DFT results

MACE-MPA-0 (machine-learned potential) predicts that Ti3GeO8 (space group Immm, #71) (remark: doubtful: the cell and its end members may not have kept one structure) has an excess enthalpy over a mechanical mixture of P42/mnm GeO2 and P42/mnm TiO2 of 7.528 meV/atom.